Relaxed structures from a DFT study of these cases:
- a Ga vacancy with added H near the interface of Al2O3 on GaN(0001)
- a Ga vacancy near the interface of Al2O3 on GaN(0001)

They can include metastable forms and reference structures, such as a clean host or a free molecule. Learned potentials proposed many of the starting structures, and made any amorphous part.

A periodic cell (Al52Ga74H5N75O79, charge +1, net moment 1 μB), relaxed in HSE06:
285
Lattice="11.4785 0 0 -0.4415 11.47 0 -0.3313 -0.3754 23.6772" pbc="T T T"
N 7.866 5.498 0.043
N 0.798 10.096 0.045
N 8.745 2.458 0.105
N 2.52 4.009 0.089
N 10.955 4.793 0.146
N 6.543 0.18 0.241
N 0.337 1.698 0.2
N 4.752 6.271 0.168
N 6.973 8.56 0.151
N 3.92 9.373 0.211
N 1.686 7.073 0.261
N 10.051 7.838 0.271
N 9.161 10.905 0.252
Ga 5.163 1.489 0.689
Ga 2.159 2.198 0.715
Ga 7.359 3.742 0.679
Ga 8.305 0.734 0.849
Ga 10.474 3.014 0.781
Ga 4.31 4.478 0.752
Ga 1.228 5.258 0.815
Ga 9.576 6.022 0.809
Ga 6.558 6.76 0.774
Ga 3.484 7.582 0.825
Ga 0.34 8.369 0.836
Ga 5.682 9.837 0.84
Ga 2.548 10.632 0.755
Ga 10.966 11.346 0.796
Ga 8.697 9.098 0.87
N 5.179 1.467 2.674
N 2.104 2.227 2.682
N 10.49 2.998 2.729
N 7.389 3.753 2.677
N 4.299 4.515 2.711
N 6.524 6.814 2.733
N 2.532 10.649 2.719
N 10.943 11.4 2.743
N 8.282 0.716 2.777
N 1.219 5.293 2.751
N 9.603 6.049 2.757
N 3.429 7.589 2.761
N 0.343 8.361 2.772
N 8.719 9.119 2.8
N 5.647 9.881 2.774
Ga 3.424 0.963 3.349
Ga 5.631 3.244 3.335
Ga 6.503 0.212 3.375
Ga 0.343 1.725 3.362
Ga 8.715 2.508 3.376
Ga 2.54 4.005 3.362
Ga 10.93 4.78 3.385
Ga 7.832 5.527 3.362
Ga 4.755 6.299 3.357
Ga 1.661 7.077 3.398
Ga 10.051 7.837 3.399
Ga 6.954 8.596 3.409
Ga 3.863 9.385 3.373
Ga 0.785 10.141 3.409
Ga 9.169 10.91 3.401
N 6.501 0.223 5.328
N 3.407 0.981 5.311
N 0.326 1.737 5.323
N 8.716 2.505 5.336
N 5.623 3.267 5.295
N 2.52 4.027 5.317
N 10.919 4.794 5.335
N 7.831 5.558 5.317
N 4.741 6.33 5.308
N 1.639 7.094 5.345
N 3.85 9.403 5.325
N 10.048 7.857 5.357
N 6.951 8.63 5.357
N 0.764 10.154 5.361
N 9.16 10.922 5.355
Ga 5.17 1.493 5.949
Ga 7.383 3.78 5.949
Ga 4.293 4.543 5.924
Ga 6.508 6.836 5.949
Ga 3.412 7.611 5.943
Ga 11.361 -0.035 5.989
Ga 8.266 0.72 5.978
Ga 2.084 2.25 5.972
Ga 10.485 3.014 5.972
Ga 1.202 5.308 5.979
Ga 9.593 6.069 5.964
Ga 0.331 8.372 6.01
Ga 8.725 9.137 5.986
Ga 5.613 9.912 5.965
Ga 2.53 10.675 5.973
N 8.257 0.717 7.949
N 5.152 1.51 7.9
N 2.065 2.263 7.937
N 10.478 3.023 7.934
N 7.379 3.795 7.902
N 4.281 4.566 7.868
N 1.178 5.323 7.932
N 9.584 6.088 7.922
N 6.511 6.867 7.896
N 3.401 7.635 7.876
N 5.598 9.939 7.923
N 2.513 10.694 7.936
N 11.351 -0.023 7.957
N 0.328 8.403 7.99
N 8.735 9.15 7.95
Ga 8.705 2.515 8.531
Ga 5.598 3.295 8.504
Ga 2.527 4.061 8.536
Ga 7.817 5.583 8.538
Ga 4.723 6.361 8.48
Ga 6.941 8.667 8.512
Ga 3.827 9.4 8.537
Ga 6.465 0.258 8.575
Ga 3.399 1.006 8.572
Ga 0.308 1.749 8.604
Ga 10.889 4.817 8.575
Ga 1.665 7.106 8.617
Ga 10.05 7.851 8.571
Ga 0.76 10.194 8.58
Ga 9.159 10.933 8.605
N 5.591 3.321 10.441
N 4.744 6.384 10.395
N 3.384 1.031 10.538
N 8.697 2.524 10.472
N 2.552 4.053 10.489
N 7.788 5.59 10.503
N 1.728 7.035 10.502
N 6.912 8.723 10.452
N 3.784 9.417 10.492
O 0.837 10.527 10.502
N 6.413 0.308 10.553
N 0.28 1.76 10.594
N 10.848 4.824 10.559
N 9.921 7.838 10.571
N 9.18 10.944 10.602
Ga 7.349 3.787 11.034
Ga 4.32 4.636 11.047
Ga 1.199 5.34 11.035
Ga 6.454 6.904 11.012
H 0.378 8.022 11.034
Ga 2.067 2.314 11.127
Ga 10.426 3.03 11.132
Ga 3.394 7.605 11.12
Ga 5.563 9.954 11.054
Ga 8.214 0.762 11.159
Ga 5.081 1.628 11.197
Ga 8.643 9.184 11.159
Ga 2.572 10.724 11.161
Ga -0.141 0.002 11.325
Ga 9.496 6.022 11.28
N 10.947 8.478 11.27
H 8.247 0.733 12.701
O 6.472 7.273 12.805
O 7.276 3.388 12.859
O 4.723 4.802 12.891
O 1.013 5.126 12.88
O 3.786 7.449 12.937
O 5.35 9.882 12.888
O 4.595 2.109 13.004
O 1.81 2.559 12.954
O 8.912 8.842 12.979
O 10.359 3.01 13.075
O 8.996 6.073 13.149
O 2.596 10.824 13.079
O 0.09 0.079 13.511
Al 5.605 3.402 13.744
Al 7.969 7.507 13.662
Al 0.485 3.623 13.77
Al 5.233 8.245 13.82
Al 8.682 2.849 13.865
O 0.277 7.964 13.922
Al 4.206 10.714 13.931
Al 3.945 5.993 13.972
Al 0.822 6.371 14.12
Al 10.272 8.779 14.193
Al 3.019 2.471 14.264
Al 1.323 11.225 14.295
O 8.671 1.237 14.708
Al 10.266 0.345 14.887
O 5.39 0.464 14.938
O -0.35 5.175 14.906
Al 9.265 5.65 14.939
O 2.404 6.088 14.893
O 6.909 8.48 14.86
O 4.15 3.709 15.015
O 4.228 9.323 14.998
O 5.05 6.772 15.072
O 2.865 0.929 15.206
O 6.655 2.88 15.171
O 8.952 3.928 15.189
O 9.443 7.493 15.194
O 9.453 10.112 15.168
O 1.386 3.06 15.257
Al 6.976 1.062 15.489
O 0.878 10.243 15.603
O 7.461 5.814 15.658
Al 7.94 9.51 15.903
Al 6.45 7.215 16.153
O 10.831 1.302 16.303
Al 7.449 4.081 16.305
O 7.097 10.934 16.361
Al 4.475 0.837 16.503
Al 2.355 6.448 16.623
Al 0.948 2.084 16.678
Al -0.252 5.006 16.687
Al 4.014 9.1 16.696
Al 4.346 3.968 16.759
O 2.492 8.197 16.866
Al 0.999 9.267 16.984
O 6.165 1.355 17.134
O 9.632 5.738 17.066
O 0.713 6.326 17.075
O 7.919 8.221 17.126
Al 9.569 7.539 17.187
O 3.82 2.36 17.294
O 5.951 4.431 17.409
O 5.272 7.976 17.355
O 10.796 8.849 17.407
O 3.951 10.735 17.436
O -0.036 3.441 17.46
O 3.252 5.196 17.486
Al 9.834 2.246 17.664
O 8.591 3.544 17.695
Al 7.2 0.242 17.921
O 1.597 1.397 18.186
O 8.753 0.925 18.279
O 1.615 9.862 18.579
Al 9.045 5.008 18.684
Al 3.309 2.302 19.007
O 9.765 7.322 19.048
Al 5.078 7.648 19.088
Al 10.307 9.231 19.14
Al 5.883 4.597 19.243
O 5.959 10.777 19.188
Al 1.561 -0.036 19.278
O 10.584 2.095 19.336
O -0.594 10.97 19.287
Al 0.289 3.408 19.43
O 2.106 3.655 19.361
O 10.714 4.909 19.408
Al 2.937 5.288 19.414
O 3.776 8.804 19.425
O 8.715 10.072 19.385
Al 4.12 10.641 19.36
O 4.667 5.984 19.461
O 1.71 6.627 19.511
Al 9.869 0.426 19.588
O 3.443 0.591 19.631
O 4.781 3.257 19.694
O 7.565 5.08 19.678
Al 1.977 8.428 19.706
Al -0.178 6.642 19.793
O 6.51 8.069 19.938
Al 7.132 9.655 19.857
O 0.169 8.49 20.129
O 1.595 -0.273 21.165
O 9.278 0.628 21.313
O 6.739 2.108 21.324
O 0.509 3.569 21.321
O 3.056 5.097 21.321
O 4.017 10.615 21.335
O 5.821 4.767 21.519
O 10.781 6.279 21.533
O 2.078 8.66 21.511
O 3.399 2.272 21.565
Al 5.237 2.934 21.584
O 8.984 3.839 21.582
O 7.242 9.745 21.625
Al 3.192 0.443 21.698
Al 7.617 5.107 21.676
O 8.024 6.894 21.711
O 4.841 7.636 21.749
O 10.036 9.256 21.736
Al 0.494 9.582 21.777
Al 8.346 2.124 21.898
Al 2.226 3.619 21.884
Al 6.643 8.056 21.893
Al 10.612 4.508 21.957
Al 4.486 5.888 21.983
Al 3.698 9.009 22.041
Al 9.639 7.512 22.115
Al 8.769 10.478 22.102
H 6.24 -0.231 22.9
H -0.008 1.307 22.858
H 1.354 6.726 22.92
N 3.1 0.515 23.667
N 5.262 2.87 23.653

A periodic cell (Al52Ga74H5N75O79, charge +1, net moment 1 μB), relaxed in HSE06:
285
Lattice="11.4785 0 0 -0.4415 11.47 0 -0.3313 -0.3754 23.6772" pbc="T T T"
N 3.456 0.885 0.001
N 7.89 5.492 0.045
N 0.825 10.092 0.048
N 8.77 2.452 0.108
N 2.545 4.003 0.102
N 10.98 4.788 0.142
N 6.565 0.176 0.248
N 0.363 1.697 0.202
N 4.778 6.261 0.174
N 6.996 8.553 0.164
N 3.944 9.364 0.221
N 1.712 7.068 0.269
N 10.077 7.835 0.277
N 9.185 10.902 0.257
Ga 5.186 1.485 0.701
Ga 2.182 2.194 0.726
Ga 7.383 3.737 0.683
Ga 10.497 3.013 0.785
Ga 4.334 4.473 0.764
Ga 1.249 5.253 0.818
Ga 9.602 6.016 0.808
Ga 6.582 6.752 0.782
Ga 3.511 7.573 0.833
Ga 0.366 8.366 0.842
Ga 5.705 9.834 0.848
Ga 2.573 10.627 0.762
Ga 10.991 11.347 0.794
Ga 8.327 0.732 0.852
Ga 8.722 9.095 0.875
N 5.197 1.473 2.685
N 2.123 2.228 2.693
N 10.508 3.001 2.734
N 7.407 3.758 2.681
N 4.32 4.517 2.724
N 6.544 6.813 2.738
N 2.554 10.653 2.723
N 10.964 11.408 2.738
N 8.297 0.723 2.778
N 1.239 5.292 2.755
N 9.623 6.05 2.757
N 3.454 7.59 2.769
N 0.366 8.364 2.777
N 8.737 9.125 2.804
N 5.662 9.886 2.779
Ga 5.652 3.248 3.348
Ga 6.521 0.217 3.383
Ga 3.442 0.966 3.362
Ga 0.36 1.728 3.371
Ga 8.732 2.514 3.381
Ga 2.559 4.007 3.37
Ga 10.949 4.783 3.39
Ga 7.853 5.531 3.37
Ga 4.778 6.302 3.37
Ga 1.686 7.076 3.396
Ga 10.069 7.84 3.397
Ga 6.967 8.598 3.407
Ga 3.88 9.39 3.383
Ga 0.805 10.152 3.405
Ga 9.189 10.923 3.395
N 6.512 0.234 5.336
N 3.42 0.987 5.326
N 0.339 1.745 5.332
N 8.725 2.522 5.34
N 5.641 3.278 5.31
N 2.538 4.034 5.327
N 10.934 4.802 5.34
N 7.851 5.572 5.323
N 4.765 6.339 5.324
N 1.668 7.092 5.341
N 6.95 8.64 5.349
N 3.856 9.415 5.337
N 9.175 10.952 5.341
N 10.062 7.875 5.353
N 0.78 10.175 5.351
Ga 4.31 4.553 5.935
Ga 3.436 7.62 5.949
Ga 8.722 9.169 5.95
Ga 11.373 -0.029 5.999
Ga 8.276 0.737 5.983
Ga 5.181 1.505 5.963
Ga 2.096 2.258 5.98
Ga 10.494 3.021 5.979
Ga 7.4 3.8 5.968
Ga 1.214 5.312 5.982
Ga 9.613 6.083 5.972
Ga 6.534 6.848 5.966
Ga 0.362 8.387 5.969
Ga 5.621 9.925 5.973
Ga 2.535 10.685 5.996
N 5.149 1.532 7.916
N 2.071 2.277 7.946
N 10.481 3.029 7.935
N 7.393 3.833 7.924
N 4.294 4.583 7.88
N 1.189 5.331 7.945
N 9.615 6.128 7.925
N 6.539 6.887 7.92
N 3.427 7.647 7.894
N 0.386 8.416 7.922
N 8.701 9.22 7.883
N 5.59 9.959 7.93
N 11.36 -0.023 7.974
N 8.252 0.746 7.951
N 2.501 10.707 7.969
Ga 8.703 2.536 8.544
Ga 5.613 3.316 8.52
Ga 2.541 4.069 8.54
Ga 4.755 6.373 8.487
Ga 1.674 7.119 8.543
Ga 10.062 7.956 8.461
Ga 6.952 8.701 8.518
Ga 6.464 0.278 8.58
Ga 3.396 1.019 8.593
Ga 0.312 1.758 8.604
Ga 10.882 4.827 8.598
Ga 7.867 5.621 8.582
Ga 3.829 9.426 8.557
Ga 0.745 10.178 8.624
Ga 9.152 10.961 8.614
N 9.998 8.265 10.3
N 4.764 6.401 10.411
N 8.666 2.536 10.485
N 5.584 3.34 10.458
N 2.554 4.09 10.496
N 1.803 7.05 10.491
N 6.899 8.77 10.462
N 3.774 9.462 10.528
N 6.387 0.334 10.553
N 3.352 1.046 10.564
N 0.303 1.727 10.595
N 10.858 4.684 10.552
N 7.834 5.613 10.557
O 0.792 10.408 10.605
N 9.144 11.028 10.617
H 0.978 7.582 10.812
Ga 1.141 5.322 11.009
Ga 6.496 6.935 11.011
N 10.652 7.305 10.96
Ga 10.415 2.95 11.132
Ga 7.339 3.811 11.066
Ga 4.322 4.652 11.068
Ga 3.487 7.652 11.138
Ga 8.655 9.236 11.132
Ga 5.561 9.997 11.086
Ga 8.174 0.794 11.178
Ga 5.063 1.642 11.215
Ga 2.054 2.351 11.152
Ga 2.538 10.75 11.217
Ga -0.159 0.011 11.326
Ga 9.549 5.893 11.47
H 8.167 0.749 12.72
O 0.969 5.212 12.847
O 6.475 7.337 12.797
O 7.236 3.388 12.89
O 4.687 4.802 12.923
O 9.003 8.785 12.939
O 5.352 9.958 12.936
O 4.591 2.07 13.019
O 1.742 2.66 12.966
O 3.812 7.509 12.953
O 10.316 3.027 13.081
O 2.578 10.899 13.165
O 8.857 5.968 13.284
O 0.019 0.041 13.467
Al 7.991 7.506 13.643
Al 5.559 3.374 13.772
Al 0.407 3.737 13.763
O 0.285 8.024 13.848
Al 5.268 8.289 13.848
Al 8.65 2.868 13.885
Al 3.955 6.044 13.969
Al 4.19 10.752 13.993
Al 0.807 6.434 14.103
Al 10.285 8.783 14.238
Al 2.85 2.585 14.348
Al 1.213 11.227 14.303
O 8.636 1.236 14.716
Al 10.229 0.353 14.859
O -0.392 5.229 14.859
O 2.405 6.134 14.86
O 6.948 8.457 14.872
Al 9.227 5.639 15.045
O 4.271 9.348 15.046
O 5.26 0.519 15.088
O 4.121 3.68 15.05
O 5.073 6.786 15.078
O 6.623 2.863 15.21
O 8.947 3.893 15.245
O 9.467 7.498 15.232
O 9.44 10.12 15.168
O 2.355 1.107 15.281
O 1.324 3.328 15.291
Al 6.969 1.062 15.514
O 0.88 10.146 15.566
O 7.463 5.779 15.8
Al 7.962 9.486 15.924
O 10.894 1.295 16.225
Al 6.471 7.203 16.184
O 7.063 10.898 16.341
Al 7.457 4.027 16.374
Al 1.086 1.984 16.54
Al -0.166 4.922 16.619
Al 2.387 6.428 16.606
Al 4.048 9.085 16.739
Al 4.671 0.836 16.757
Al 4.372 3.95 16.783
O 2.53 8.175 16.882
O 0.748 6.278 17.04
Al 1.025 9.231 16.985
O 9.701 5.697 17.065
O 6.31 1.364 17.236
Al 9.602 7.505 17.205
O 7.949 8.217 17.158
O 3.878 2.325 17.333
O 5.301 7.959 17.384
O 10.826 8.821 17.414
O 0.002 3.382 17.463
O 5.964 4.367 17.461
O 3.287 5.186 17.483
O 4.025 10.709 17.521
Al 9.94 2.228 17.642
O 8.635 3.49 17.731
Al 7.328 0.179 17.945
O 8.887 0.857 18.214
O 1.644 1.381 18.18
O 1.65 9.84 18.569
Al 9.094 4.962 18.684
Al 3.319 2.286 19.049
O 9.8 7.3 19.056
Al 5.107 7.624 19.116
Al 10.346 9.209 19.143
O 6.033 10.756 19.215
Al 1.604 -0.053 19.268
Al 5.913 4.572 19.285
O -0.546 10.942 19.294
O 10.628 2.071 19.356
Al 0.329 3.383 19.406
O 2.14 3.652 19.357
O 10.751 4.882 19.432
Al 2.962 5.279 19.419
O 8.756 10.05 19.388
Al 4.191 10.619 19.436
O 4.691 5.962 19.475
O 1.737 6.616 19.506
O 3.814 8.788 19.457
Al 9.933 0.414 19.594
O 3.496 0.569 19.645
O 4.804 3.231 19.724
O 7.607 5.062 19.683
Al 2.006 8.415 19.712
Al -0.148 6.618 19.801
Al 7.188 9.609 19.873
O 6.545 8.036 19.956
O 0.202 8.472 20.137
O 1.635 -0.29 21.163
O 9.304 0.612 21.309
O 6.765 2.089 21.335
O 0.545 3.549 21.323
O 3.08 5.086 21.329
O 4.059 10.602 21.364
O 5.854 4.754 21.513
O 10.815 6.269 21.542
O 2.108 8.647 21.518
O 3.41 2.257 21.569
Al 5.262 2.915 21.597
O 9.013 3.823 21.587
O 7.282 9.718 21.637
Al 3.215 0.431 21.715
Al 7.654 5.096 21.676
O 8.06 6.881 21.723
O 10.07 9.247 21.742
O 4.872 7.619 21.76
Al 0.523 9.57 21.78
Al 8.375 2.111 21.901
Al 2.248 3.61 21.899
Al 10.646 4.491 21.945
Al 6.675 8.036 21.914
Al 4.514 5.871 21.989
Al 9.673 7.502 22.122
Al 3.726 8.988 22.055
Al 8.801 10.468 22.109
H 6.257 -0.233 22.906
H 0.021 1.315 22.86
H 1.38 6.721 22.928
N 5.283 2.864 23.657

A periodic cell (Al52Ga74H5N75O79), relaxed in HSE06:
285
Lattice="11.4785 0 0 -0.4415 11.47 0 -0.3313 -0.3754 23.6772" pbc="T T T"
N 7.861 5.502 0.047
N 0.792 10.095 0.04
N 8.742 2.462 0.114
N 2.526 4.01 0.087
N 10.954 4.793 0.123
N 6.539 0.18 0.232
N 0.336 1.695 0.193
N 4.747 6.271 0.166
N 6.962 8.56 0.153
N 3.904 9.371 0.187
N 1.684 7.07 0.256
N 10.046 7.837 0.293
N 9.153 10.892 0.283
Ga 5.159 1.49 0.673
Ga 2.158 2.2 0.701
Ga 7.356 3.743 0.671
Ga 2.544 10.633 0.739
Ga 8.3 0.738 0.846
Ga 10.475 3.018 0.765
Ga 4.311 4.478 0.75
Ga 1.224 5.251 0.798
Ga 9.578 6.01 0.799
Ga 6.553 6.756 0.767
Ga 3.483 7.58 0.813
Ga 0.342 8.365 0.831
Ga 5.669 9.836 0.819
Ga 10.964 11.345 0.791
Ga 8.684 9.088 0.879
N 5.187 1.458 2.664
N 2.114 2.219 2.672
N 10.503 2.989 2.718
N 7.397 3.743 2.674
N 4.308 4.506 2.715
N 1.23 5.279 2.742
N 6.53 6.802 2.728
N 2.542 10.638 2.707
N 10.955 11.392 2.736
N 8.288 0.709 2.773
N 9.614 6.03 2.752
N 3.439 7.577 2.753
N 0.356 8.346 2.769
N 8.724 9.104 2.804
N 5.65 9.872 2.757
Ga 3.434 0.955 3.334
Ga 0.355 1.717 3.35
Ga 5.641 3.232 3.33
Ga 6.509 0.202 3.362
Ga 8.728 2.501 3.365
Ga 2.551 3.993 3.357
Ga 10.945 4.764 3.379
Ga 7.84 5.514 3.351
Ga 4.764 6.288 3.355
Ga 1.676 7.059 3.389
Ga 10.059 7.818 3.381
Ga 6.955 8.583 3.396
Ga 3.873 9.372 3.361
Ga 0.797 10.13 3.393
Ga 9.178 10.901 3.383
N 6.519 0.203 5.314
N 3.428 0.966 5.294
N 0.352 1.723 5.308
N 8.744 2.493 5.324
N 5.645 3.248 5.293
N 2.543 4.007 5.318
N 10.949 4.769 5.333
N 7.848 5.537 5.304
N 4.762 6.311 5.311
N 1.668 7.064 5.342
N 10.064 7.829 5.337
N 6.965 8.607 5.339
N 3.873 9.375 5.312
N 0.788 10.132 5.343
N 9.182 10.907 5.33
Ga 5.19 1.472 5.944
Ga 7.409 3.76 5.945
Ga 4.317 4.522 5.927
Ga 9.612 6.037 5.946
Ga 6.534 6.815 5.947
Ga 3.439 7.59 5.947
Ga 2.561 10.658 5.947
Ga 11.385 -0.049 5.964
Ga 8.29 0.705 5.955
Ga 2.107 2.226 5.971
Ga 10.512 2.987 5.975
Ga 1.228 5.28 5.984
Ga 0.348 8.344 5.966
Ga 8.741 9.12 5.95
Ga 5.637 9.891 5.952
N -0.084 -0.047 7.915
N 8.297 0.698 7.911
N 5.182 1.482 7.891
N 2.1 2.233 7.935
N 10.523 2.986 7.939
N 7.418 3.768 7.894
N 4.313 4.541 7.873
N 9.612 6.039 7.893
N 6.549 6.84 7.893
N 3.432 7.603 7.899
N 0.35 8.348 7.943
N 8.761 9.129 7.898
N 5.635 9.907 7.902
N 2.559 10.667 7.891
N 1.22 5.291 7.958
Ga 6.515 0.23 8.547
Ga 8.741 2.484 8.533
Ga 5.64 3.267 8.499
Ga 4.777 6.327 8.492
Ga 10.057 7.818 8.51
Ga 6.982 8.644 8.509
Ga 3.867 9.394 8.536
Ga 0.8 10.142 8.509
Ga 3.43 0.969 8.579
Ga 0.352 1.707 8.628
Ga 2.573 4.011 8.554
Ga 10.91 4.781 8.582
Ga 7.851 5.553 8.555
Ga 1.683 7.085 8.553
Ga 9.199 10.909 8.566
N 5.64 3.294 10.421
N 4.797 6.351 10.416
N 9.809 7.7 10.43
N 6.985 8.698 10.44
N 0.889 10.368 10.427
N 6.493 0.275 10.496
N 3.416 0.986 10.536
N 8.745 2.488 10.469
N 2.601 4.022 10.518
N 7.823 5.552 10.516
N 1.754 7.028 10.534
N 3.857 9.407 10.484
N 9.229 10.915 10.52
N 0.351 1.69 10.628
N 10.884 4.779 10.561
H 1.07 7.669 10.938
Ga 7.394 3.743 11.058
Ga 4.387 4.588 11.083
Ga 1.218 5.24 11.057
Ga 6.533 6.895 11.078
Ga 3.528 7.622 11.113
Ga 8.749 9.168 11.126
Ga 5.642 9.95 11.059
Ga 8.284 0.71 11.158
Ga 5.17 1.565 11.165
Ga 2.131 2.26 11.229
Ga 10.473 2.964 11.152
Ga 2.608 10.678 11.237
Ga -0.087 -0.135 11.319
Ga 9.539 5.992 11.334
H 8.336 0.654 12.696
O 6.646 7.405 12.836
O 4.833 1.962 12.927
O 7.321 3.39 12.879
O 4.767 4.786 12.927
O 1.079 5.058 12.873
O 3.915 7.502 12.899
O 9.124 8.966 12.917
O 5.367 9.976 12.877
O 1.837 2.499 13.073
O 10.377 3.022 13.078
O -0.18 10.751 13.064
O 2.606 10.885 13.104
O 9.033 6.101 13.151
O 0.204 7.844 13.493
Al 8.206 7.682 13.697
Al 5.606 3.319 13.755
Al 0.476 3.619 13.828
Al 5.344 8.357 13.82
Al 8.713 2.896 13.896
Al 4.031 6.068 13.944
Al 4.206 10.845 13.938
Al 0.824 6.375 14.04
Al 10.681 9.229 14.001
Al 1.162 11.233 14.325
Al 2.812 2.462 14.579
O 8.646 1.313 14.74
O 2.454 6.154 14.804
O -0.321 5.172 14.855
O 6.98 8.615 14.868
O 5.506 0.459 15.008
O 4.125 3.614 15.022
Al 9.3 5.706 14.953
O 4.272 9.392 14.976
O 0.375 0.872 15.112
O 5.116 6.858 15.052
O 6.644 2.953 15.231
O 8.953 3.986 15.215
O 9.494 7.552 15.154
O 9.488 10.22 15.196
O 3.001 0.813 15.254
O 0.775 9.795 15.304
Al 10.134 0.485 15.364
O 1.338 3.187 15.407
Al 7.012 1.146 15.58
O 7.493 5.89 15.733
Al 8.007 9.613 15.938
Al 6.513 7.314 16.144
Al 7.446 4.179 16.334
Al 4.481 0.833 16.501
Al 2.41 6.46 16.545
O 7.28 11.077 16.531
Al 0.604 1.951 16.64
Al -0.182 4.997 16.644
Al 4.052 9.129 16.66
Al 4.35 3.952 16.757
O 10.323 1.368 16.868
O 0.751 6.389 16.939
O 2.554 8.198 16.855
Al 0.986 9.159 16.9
O 9.724 5.785 16.999
Al 9.592 7.572 17.038
O 7.956 8.284 17.126
O 6.144 1.396 17.196
O 3.821 2.359 17.307
O 5.919 4.474 17.417
O 5.305 8.027 17.358
O 10.782 8.85 17.429
O -0.079 3.494 17.54
O 3.251 5.206 17.456
O 3.953 10.733 17.45
O 8.501 3.777 17.806
Al 9.581 2.429 18.036
Al 7.159 0.333 18.057
O 1.494 1.379 18.12
O 1.556 9.857 18.501
Al 9.059 5.321 18.715
O 8.492 1.157 18.761
Al 3.302 2.318 18.991
O 9.695 7.201 19.016
Al 5.061 7.668 19.076
Al 10.273 9.279 19.107
Al 1.52 -0.023 19.22
Al 5.887 4.627 19.233
O 5.902 10.767 19.229
Al 4.079 10.642 19.347
O -0.636 10.997 19.315
Al 0.297 3.437 19.411
O 2.12 3.663 19.363
Al 2.923 5.307 19.389
O 3.737 8.804 19.435
O 8.685 10.098 19.372
O 10.555 2.164 19.535
O 10.701 4.933 19.488
O 4.646 6.005 19.459
O 1.673 6.634 19.48
O 3.388 0.6 19.607
Al 9.851 0.472 19.686
O 4.795 3.269 19.701
O 7.535 5.192 19.725
Al 1.933 8.438 19.66
Al -0.198 6.651 19.817
O 6.486 8.083 19.95
Al 7.109 9.67 19.862
O 0.107 8.49 20.087
O 1.571 -0.277 21.146
O 0.533 3.605 21.331
O 3.041 5.124 21.314
O 3.972 10.621 21.323
O 9.306 0.618 21.419
O 6.726 2.092 21.364
O 5.805 4.769 21.542
O 2.03 8.654 21.478
O 3.397 2.277 21.564
Al 5.233 2.94 21.573
O 8.959 3.853 21.596
O 10.782 6.316 21.565
O 7.235 9.75 21.634
Al 3.16 0.452 21.676
Al 7.602 5.127 21.66
O 8.018 6.918 21.737
O 4.823 7.644 21.755
O 10.027 9.259 21.754
Al 0.468 9.593 21.765
Al 8.344 2.129 21.901
Al 2.232 3.635 21.874
Al 10.605 4.519 21.91
Al 6.626 8.065 21.891
Al 4.475 5.895 21.975
Al 3.657 9.005 22.006
Al 9.628 7.523 22.142
Al 8.756 10.467 22.14
H 6.242 -0.223 22.89
H -0.015 1.302 22.852
H 1.346 6.723 22.915
N 3.092 0.516 23.656
N 5.257 2.872 23.66
